Compound, Symmetry, System, Functional, Remark, Result
amorphous gallium-zinc oxide (1:1 Ga:Zn), -, "O atom (bonded to 2 Ga and 2 Zn; 2.79 Å from the defect) at interstitial H (charge -1; as H on metal; nearest metals Ga at 1.6 Å, Ga at 2.5 Å, Zn at 2.7 Å, Ga at 2.8 Å and Zn at 3.0 Å)", r2SCAN, "such values missed their lab check; a learned potential made the glass; usually not the lowest form at this charge; includes a lasting rearrangement of the glass; the sign means little, as η is near 1", ¹⁷O quadrupolar coupling constant C_Q -3.16 MHz; electric field gradient asymmetry parameter 0.92
the reaction Ir(CH2CHCHCH2)(Cp)* → Ir(cyclo[CCHCHCHCH])(CH2CHCHCH2)* + H* on Ir(111) precovered with 7.4 O per nm², -, 1.61 nm² cell, harmonic transition-state theory on r2SCAN+rVV10//rev-vdW-DF2, "the same calculation in rev-vdW-DF2 missed its lab check on clean surfaces' barriers; any barrier to entering the layer is left out; may be too fast, as any rise to the separated fragments isn't counted", "log10(reaction probability per collision from the gas) at 300 °C, site blocking by the layer ignored 0.0"
h-BN, -, "boron-on-nitrogen antisite defect, total magnetization (μB): 1 for q = -1, 0 for q = -2", HISS, -, total mass-weighted distortion ΔQ (-1/-2) 3.09 amu^½ Å; ΔR_max between charge states -1 and -2 0.63 Å
tetragonal ordered Ga₀.₅Al₀.₅Sb, P4̄m2, "aluminum-site iron, alloy with ordered site occupancies", r2SCAN+rVV10 with HSE06 band edges, such peaks were too low in GaN; this method missed its lab check on levels, emission peak energy for radiative electron capture in charge state 0 0.51 eV
MgZnO2, Pmc21, "Zr on Zn's site, an ordered alloy", HSE06, this charge state isn't settled, nearest-neighbor Zr-O distance (charge state +2) 1.97 Å; off-centre displacement of the Zr atom at charge +2 0.11 Å
"hydroxylated monoclinic HfO2(001), with 7.6 bridging OH per nm²", -, "reaction O-H* + O-GaMe2* → (O)2GaMe* + CH4 (later ligand exchange; following O-H* + GaMe3 → O-GaMe2* + CH4; the grafted Ga is bonded to two O of the surface), 1.06 nm² cell", r2SCAN+rVV10, may be largely strain, "ZPE correction to the reaction energy, to the separated products -0.03 eV"
tetragonal Pt₂Si, I4/mmm, "suspended (112)-oriented film, 0.61 nm in thickness,, 3-monolayer film, J ∥ [11̄0], 300 K", PBEsol on rescaled r2SCAN geometries, not checked against measurements, width-normalised Sharvin conductance GSh/W 2.31 G₀/nm; ballistic conductance per unit area 0.294 ×10¹⁵ S/m²; ballistic G/A as a fraction of the bulk value 0.543; ratio of electrical conductivity to that of the bulk for a common constant relaxation time 0.295
"fully NH-covered TiN(111), with NH on the N sites that continue the bulk lattice", -, "surface N atom (bonded to 2 H and 3 Ti; donating an H bond to Cl, donating an H bond to N; 0.2 Å above the adsorbate-free surface's top heavy atom) beside intact adsorbed AlCl3, adsorbed at a surface density of 1.08 × 10¹⁴ per cm²", PBEsol ΔSCF on r2SCAN+rVV10 geometries, "its lab check passed, but had no case like this; an idealized termination; a bond of the surface opens", "binding energy of the N 1s photoemission line (zero at the Fermi level, calibrated using one measured line) 398.00 eV; XPS chemical shift of N 1s from the substrate component 0.56 eV"
bare In0.5Ga0.5As(110), -, "surface Ga atom (bonded to 3 As, and to F of the adsorbate; 0.4 Å below the adsorbate-free surface's top heavy atom) beside reacted XeF2 (split into Xe (with no bond to the surface), F (on Ga) and F (on As)), coverage 0.69 per nm²", r2SCAN ΔSCF on r2SCAN+rVV10 geometries, "its lab check passed, but had no case like this; the alloy is an ordered stand-in; its calibration, in a metal, may not carry over; other products may be lower", "EB(Ga 2p3/2) (adsorbate-free surface E_vac = 0, calibrated to one experimental line) 1121.66 eV"
clean 2×1-reconstructed Si(001) surface, -, "band of the Si-Cl stretch of Cl bonded to Si (one mode per cell) at the reacting site after the step SiH3Cl(g) → SiH2Cl* + H* (at the two atoms of one dimer (bare Si and bare Ge)), cell area 2.4 nm²", r2SCAN+rVV10, the product may have lower forms, average interatomic distance in the bonds that stretch 2.068 Å; Cartesian interatomic force constant along the bond 13.8 eV/Å²
Ca-Nb co-doped wurtzite GaN with 8.33% Ca and 4.17% Nb on the cation sites, -, "0 GPa, one Ga₄₂Ca₄Nb₂N₄₈ quasirandom supercell, spatially uniform +P to −P switching through P6_3/mmc", r2SCAN+rVV10, not checked against measurements, "activation barrier for ferroelectric switching 373.0 meV per formula unit; ΔE between final and initial polarization states, E_final − E_initial, with dopants kept on their original sites 4.6 meV per formula unit; spontaneous polarization Ps (half the switched charge along c) 126.6 μC/cm²"
bond scission in Al(CH₃)₃* to give Al(CH₃)₂* and CH₃* on Al-terminated RuAl(100) with a pre-existing F adlayer of 14.9 atoms per nm², -, surface cell area 1.07 nm², rev-vdW-DF2, this method missed its lab check on clean surfaces' barriers; the surface itself rearranges, "forward barrier Ea,fwd, referenced to the adsorbed reactant 0.51 eV; reverse activation barrier from the separately adsorbed products 1.17 eV"
H/GaN(0001̄), -, "reaction SiH2Cl2(g) + H* → SiH2Cl* + HCl(g) (exchange with a surface group; the molecule's Cl atom bonds to the surface group's H atom, and the rest of the molecule stays on the surface) at a surface N atom, three out of four top-layer atoms carry H, 1.05 nm² simulation cell", r2SCAN+rVV10, not checked against measurements; the products lie above the transition state; the saddle covers only part of the step, "activation barrier from the adsorbed state 0.09 eV; ΔETS with reactants at infinite separation as reference -1.57 eV; energetic span of the reaction path, desorption included (largest rise from any state to a later one) 1.95 eV"
the reaction Cu(acac)2* → Cu(CH3C(O)CHC(CH2)O)(acac)* + H* on Al-terminated θ-CuAl2(001) precovered with 1.6 CH3CH(CH2)CH3 per nm², -, "1.83 nm² cell, acac: acetylacetonate", harmonic transition-state theory on rev-vdW-DF2, "this method missed its lab check on clean surfaces' barriers; the surface itself rearranges; a bond is so stretched that an adsorbate may be little more than its pieces; the layer rearranges into a lower form than its reference; an adsorbed state may be short-lived; it may split as it lands; counts from the reactant's rearranged layer; may be too fast, as any rise to the separated fragments isn't counted", log10 of the rate constant of the forward reaction in s⁻¹ at 200 °C 3.0; log10 of the rate constant of the forward reaction in s⁻¹ at 300 °C 4.6; log10 of the rate constant of the forward reaction in s⁻¹ at 400 °C 5.7
CH3CH2CH3 adsorbed on Al-terminated NiAl(100), -, -, rev-vdW-DF2, this method missed its lab check, "adsorption energy, with more negative values meaning stronger binding -0.27 eV; formation energy ΔEf with respect to gaseous CH₄ and H₂ 1.06 eV"
a CuInP2S6-type monolayer of CuBiP2Se6, -, "relaxed from a polar start, dipole pointing up", HSE06 on r2SCAN+rVV10 geometries, not checked against measurements; another form is lower than the polar one, valence band maximum at 0.50 of the way from Γ to M relative to the upper vacuum level -6.028 eV; vacuum-aligned CBM at the Gamma point (top-side vacuum reference) -3.787 eV
cubic Y₂O₃, Ia3̄, "oxygen interstitial, total magnetization (μB): 0 for q = +2, 1 for q = +1", HISS, such values missed their lab check, "E(q = +1, Req of q = +2) − E(q = +1, Req of q = +1) 4.98 eV"
surface-bound SiCl₂I₂ on silicon-terminated Mo₅Si₃(110), -, -, rev-vdW-DF2, this method missed its lab check on binding energies, harmonic free energy of adsorption at 10 Pa and 200 °C 0.54 eV; harmonic free energy of adsorption at 10 Pa and 300 °C 0.80 eV; harmonic free energy of adsorption at 10 Pa and 400 °C 1.06 eV
a-InGaZnO₄ (cooling rate 3 K/ps), -, "24 Ga atoms, undefected host, quenched structure no. 6", HSE06 on r2SCAN geometries, such values missed their lab check; a learned potential made the glass, mean abs(C_Q) of Ga-71 over all sites 16.4 MHz; mean absolute ⁷¹Ga C_Q of the 18 GaO4 sites 17.1 MHz; mean absolute ⁷¹Ga C_Q of the 5 GaO5 sites 14.6 MHz
In₂O₃ with an amorphous structure, -, "reaction In-O + H2S → In-SH + H-O of one molecule with one In-O bond, single 2.12 Å bond picked for low TS energy, attacked In 6-fold coordinated by O, leaving O 3-fold coordinated by In with its other bonds at 93° and 102° to this one", r2SCAN on r2SCAN+rVV10 geometries, the same calculation in r2SCAN+rVV10 missed its lab check on reaction energies; a learned potential made the glass; other bonds change too; the search is unsure in glasses with a metal; the molecule falls apart with no barrier, product-state energy with the free molecule plus empty glass as the zero of energy (negative = more stable) 1.38 eV
cubic GaAs, F4̄3m, "germanium on the gallium site at the undissociated screw dislocation, Burgers vector 1/2⟨110⟩, line along ⟨110⟩, core structure: glide set, reconstructed with a double period, one defect per 16.0 Å of line", r2SCAN, this method missed its lab check in Si, "defect–dislocation interaction energy at defect charge q = +1, with attraction counted as positive 0.40 eV"
"O-covered W(110) (0.50 ML, threefold sites, 2×1)", -, "O atom (in CO; bonded to C) of reacted Mo(CO)6 (split into C5MoO5 (on O) and CO (on W)), adsorbed at a surface density of 0.88 × 10¹⁴ per cm²", r2SCAN ΔSCF on r2SCAN+rVV10 geometries, "its lab check passed, but had no case like this; other products may be lower", "binding energy of the O 1s photoemission line (zero at the Fermi level, calibrated using one measured line) 531.17 eV"
monoclinic BiSbTe₃, P2/m, "tellurium-site germanium, ordered alloy, 2n site, 1 Sb + 2 Bi nearest neighbours at a mean 3.04 Å", DD-RSH-CAM, -, nearest-neighbor Ge-Sb distance (charge state 0) 2.80 Å; off-centre displacement of the Ge atom at charge 0 0.30 Å; nearest-neighbor Ge-Sb distance (charge state -2) 2.80 Å; off-centre displacement of the Ge atom at charge -2 0.26 Å
zinc-blende AlAs, F-43m, "C on As's site next to a vacancy of As, charge 0, atom: C with 4 Al at 1.95 to 2.04 Å, part of the defect", r2SCAN, -, net Bader charge on C in the ground state -2.80 e